Within r2SCAN-D4//ωB97X-D3(BJ), the vapor-phase conversion of PtCl2(CO)2 into PtHCl2F(CO)2 via HF oxidative addition (remark: the same calculation in ωB97M-V missed its lab check on transition metals' reaction enthalpies) is found to have a reaction enthalpy at 298 K of 161.6 kJ/mol.
The point defect Ti_{Al} in Mo3Al in Pm-3n was studied in PBEsol on r2SCAN geometries (remark: not checked against measurements), where its solution energy (against bulk Ti and bulk Al) equals 0.83 eV.
Pt(111) with a quarter monolayer of C was studied in r2SCAN+rVV10 (remark: the program warned about an electronic state; the added element's arrangement is assumed), where its d-band centre of top-layer Pt relative to the Fermi level equals -2.78 eV.
Within r2SCAN, diffusion of the interstitial O along the Σ5 (310)[001] symmetric tilt grain boundary in fluorite CoSi2 (remark: not checked against measurements) is found to have a migration barrier (along [001]) of 1.77 eV, a migration barrier (along [1-30]) of 1.45 eV, a migration barrier in the easiest direction minus the bulk's of 0.29 eV and a migration barrier in the easiest direction minus the bulk's, plus the segregation energy of -1.21 eV.
The point defect W_{Ti} in rutile titania (charge 0, spin 1, about Cs symmetry, nucleus: O with 1 W at 1.94 Å and 2 Ti at 1.96 to 2.06 Å, 2.06 Å from the atom with the most spin) was studied in DD-PBE0 on HSE06 geometries, where its isotropic ¹⁷O hyperfine coupling a equals 2.65 MHz, its axial ¹⁷O hyperfine coupling b (A∥ = a + 2b) equals -1.53 MHz, its quadrupole coupling eQVzz/h of ¹⁷O equals 1.20 MHz and its net spin on the atom (in its Voronoi cell) equals 0.014 electrons.
NH2 adsorbed on AlN(10-10), with one NH2 on each top Al and one H on each top N (coverage 1.08 × 10¹⁴ cm⁻², molecular state) was studied in HSE06-D3//r2SCAN+rVV10 (remark: not checked against measurements), where its adsorption energy (negative if bound) equals -0.32 eV.
Within binary-encounter-Bethe (BEB) theory on G0W0 levels//ωB97X-D3(BJ), gaseous Ga(NCO)3 (name: tris(isocyanato)gallium) (remark: not checked against measurements) is found to have a total electron-impact ionization cross section at 12 eV of 0.0462 Å², a total electron-impact ionization cross section at 15 eV of 1.15 Å², a total electron-impact ionization cross section at 20 eV of 3.79 Å², a total electron-impact ionization cross section at 30 eV of 8.65 Å², a total electron-impact ionization cross section at 50 eV of 13.6 Å² and a total electron-impact ionization cross section at 70 eV of 15.3 Å².
Within PBEsol, the band of the Mo-Cl stretch of Cl bonded to Mo (3 modes per cell) at the reacting site after the step O-H* + MoCl5 → O-MoCl4* + HCl on hydroxylated α-Al2O3(0001) (15.3 bridging OH/nm²) (1.4 nm² surface cell) (remark: not checked against measurements; the product may have lower forms; less sure, as it couples to atoms that were held) is found to have an infrared intensity (per cell, field normal to the surface) of 16 km/mol.
Within r2SCAN ΔSCF, the Si_{Ga}–S_{As} pair in cubic gallium(III) arsenide (charge 0, atom: S with 3 Ga at 2.34 to 2.35 Å, part of the defect) (remark: such values missed their lab check, which had only other elements; one k-point can split like atoms by about 0.3 eV) is found to have a core-level S 2p binding-energy shift (relative to S on As's site at charge +1) of -1.20 eV, an initial-state part of the S 2p shift (relative to S on As's site at charge +1) of -1.31 eV and a final-state (screening) part of the S 2p shift (relative to S on As's site at charge +1) of 0.11 eV.
Within RPBE ΔSCF on r2SCAN+rVV10 geometries, a Si atom (in C6H18N3Si; bonded to 3 N, and to Ta of the surface) of reacted SiH(NMe2)3 (split into C6H18N3Si (on Ta) and H (on Ta)) on bare Ta(110) (coverage 0.81 per nm²) (remark: its lab check passed, but had no case like this; other products may be lower) is found to have a core-level Si 2p3/2 binding energy (from the Fermi level, calibrated to one measured line) of 100.67 eV.
Within r2SCAN, interstitial P (P_{i}) diffusion in zirconium disilicide in Cmcm (kick-out configuration with P in place of Si at the energy minimum, taken at the highest saddle for 3D migration, with 2 Si and 3 Zr around P) is found to have a Bader charge of P of -1.83 e and a Bader volume of P of 17.8 Å³.
An N atom (bonded to 3 Si at 1.74 to 1.82 Å; 3.4 Å from the defect's centre; 0.7 Å into the amorphous Si3N4 from the interface) at an N vacancy (charge -1; 1.2 Å into the amorphous Si3N4 from the interface) in a stack of Si3N4 on Si(111) was studied in PBEsol ΔSCF on HSE06 geometries (remark: atoms' shifts narrowly missed their lab check; one small model of the interface), where its core-level N 1s binding-energy shift (relative to the mean line inside the amorphous Si3N4 without the defect) equals -0.92 eV, its initial-state part of the N 1s shift (relative to the mean line inside the amorphous Si3N4 without the defect) equals -0.18 eV and its final-state (screening) part of the N 1s shift (relative to the mean line inside the amorphous Si3N4 without the defect) equals -0.74 eV.
Interstitial Pt in Pb2ZrTiO6 in R3m was studied in DD-RSH-CAM, where its distance from the Pt atom to its nearest neighbour, O (charge +5) equals 1.92 Å, its distance from the Pt atom to its nearest neighbour, O (charge +4) equals 2.01 Å, its distance from the Pt atom to its nearest neighbour, O (charge +3) equals 2.02 Å and its distance from the Pt atom to its nearest neighbour, O (charge +2) equals 2.02 Å.
Within rev-vdW-DF2, CCCHO* → CCCO* + H* on Rh(100) (remark: not checked against measurements) is found to have a reaction energy (each species adsorbed separately) of 0.11 eV.
Within RPBE on rescaled PBEsol geometries, a freestanding [0001]-oriented nanowire, 1.34 nm in diameter, of cobalt in P63/mmc (longitudinal transport at 300 K, 54 atoms per period) (remark: not checked against measurements; a lower magnetic state may have been missed; the k-mesh may miscount a channel) is found to have a ballistic conductance of 16.8 G₀, a ballistic conductance per cross-sectional area of 0.883 ×10¹⁵ S/m², a ratio to the bulk's ballistic conductance per area of 0.661, a ratio to the bulk's conductivity (at the same constant relaxation time) of 0.617 and a share of the ballistic conductance in the majority spin channel of 36 %.
An O atom (bonded to 1 Ga and 3 Zn; 3.48 Å from the defect) at interstitial H (charge -1; as H on metal; nearest metals Zn at 1.7 Å, Zn at 1.7 Å, Zn at 2.8 Å, Zn at 3.1 Å and Ga at 3.2 Å) in amorphous Ga-Zn oxide (Ga:Zn = 1:1) was studied in LAK on r2SCAN geometries (remark: such values missed their lab check; a learned potential made the glass; usually not the lowest form at this charge), where its quadrupole coupling C_Q of ¹⁷O equals 2.43 MHz.
Within HSE06, the Ta_{Hf}–Sc_{Hf} pair in hafnia in Pca21 (ground-state configuration in each charge state) (remark: not checked against measurements) is found to have a relaxation volume (charge -1, Fermi level at the valence band top) of -0.4 Å³ and a relaxation volume (charge -1, Fermi level at the conduction band bottom) of -1.8 Å³.
Within PBEsol ΔSCF on r2SCAN+rVV10 geometries, an O atom (bonded to H and C, and to Si of the surface) of intact adsorbed EtOH on bare silicon (111) in the adatom and rest-atom (2×2) reconstruction (surface coverage 0.65 nm⁻²) (remark: not checked against measurements; the real surface's full reconstruction is left out) is found to have a core-level O 1s binding-energy shift (relative to O bonded to H and C in gaseous EtOH) of 0.65 eV.
Within r2SCAN with HSE06 band edges, a Br dopant on an As site in Al8SbAs7 in No. 216 (ordered alloy, Wyckoff 24g, coordinated by 4 Al at an average 2.47 Å, chemical potentials set to the elemental phases (all Δμ = 0)) (remark: not checked against measurements) is found to have a formation energy with Fermi level in mid gap of 1.26 eV and a most stable charge with Fermi level in mid gap of 2 e.
An ordered monolayer of the thiol C4H10S (R-SH → RS* + H*, R = butyl, H* on a surface anion) on bare β-Ga2O3(010) (grafting density 1.46 molecules/nm², 1 per simulation cell) was studied in BEEF-vdW on rev-vdW-DF2 geometries (remark: this kind of calculation missed its lab check; such changes were mostly too negative), where its change in work function on coating (the step in the vacuum level, with no band bending) equals -1.47 eV.
Within r2SCAN, vacancy-mediated S diffusion on the O sublattice in cubic yttria in Ia-3 (path: the lowest for long-range travel, charge +2) (remark: a rival form or path lies close; not checked against measurements) is found to have a migration volume (positive if pressure raises the barrier) of 3.6 Å³, a slope of the migration barrier with tensile biaxial strain in the (001) plane (minimum over orientations) of -108 meV/%, a slope of the migration barrier with tensile biaxial strain in the (001) plane (maximum over orientations) of 56 meV/%, a slope of the migration barrier with tensile strain under uniaxial stress along [110] (minimum over orientations) of -109 meV/% and a slope of the migration barrier with tensile strain under uniaxial stress along [110] (maximum over orientations) of 101 meV/%.
Within HSE06, Sc,P-codoped polar orthorhombic Hf0.5Zr0.5O2 (Pca2₁) with 9.38% Sc and 9.38% P on the cation sites (zero external stress, one Hf13Zr13Sc3P3O64 SQS supercell, one domain, index 1 for the long axis and 3 for the polar axis, pointing along P relative to fluorite) (remark: not checked against measurements) is found to have an elastic constant C44 of 70 GPa, an elastic constant C55 of 44 GPa and an elastic constant C66 of 71 GPa.
Within r2SCAN, tantalum trialuminide in I4/mmm (D022 lattice held at a constant hydrostatic pressure of 8 GPa and strained in tension along [100], other stresses relaxed, stress and strain counted from the state at pressure) (remark: past the first instability in r2SCAN) is found to have a distance between the Ta-Al neighbours that the load stretches most (at 17.5% tensile strain) of 3.119 Å.
Within TASK on r2SCAN geometries, In2O3 (Ia-3) with Se on 4.17% of the O sites (1.9×10²¹ cm⁻³) (periodic array of neutral dopants, at the undoped r2SCAN lattice, no spin-orbit coupling) (remark: not checked against measurements) is found to have a number of free carriers per dopant in the host's bands of 0.00.